Computed values

Crystal, Space group, Functional, Remark, Net magnetic moment [μB per atom], observed
BiFeO3, R-3, r2SCAN+U, -, 0.0, "BiFeO3 (perovskite): saturation moment per atom 0.01 μB (in a saturating field, 5 K, weak ferromagnetism of canted antiferromagnet, epitaxial film, SQUID magnetometry)"
strontium thiogallate, Fddd, r2SCAN meta-GGA, -, 0.0, -
LaPdCuGa2, P4/nmm, DFT (PBEsol), -, 0.0, -
orthorhombic CaZrO3, Pnma, r2SCAN+U, -, 0.0, -
PtGeS, Pca21, r2SCAN+rVV10, -, 0.0, -
Cu3AuGa, Pnma, r2SCAN meta-GGA, -, 0.0, -
Lu8PdGe3O20, P1, r2SCAN meta-GGA, -, 0.0, -
Sc2RhIn, Fm-3m, r2SCAN meta-GGA, -, 0.0, -
Ca2YSbO6, R-3, r2SCAN meta-GGA, -, 0.0, -
zirconium monogermanide, P213, r2SCAN meta-GGA, -, 0.0, -
Y7RhV8O32, I-4, r2SCANh, the magnetic order is undecided, 0.1, -
In(SeO3)(OH), P-1, HSE06 hybrid DFT, -, 0.0, -
UCoAl4, P-62m, r2SCAN meta-GGA, -, 0.0, -
CuMg2InSe4, I-42m, r2SCAN meta-GGA, -, 0.0, -
SrAg, Pnma, r2SCAN meta-GGA, -, 0.0, -
Cu2InO4, I41/a, r2SCAN+rVV10, -, 0.0, -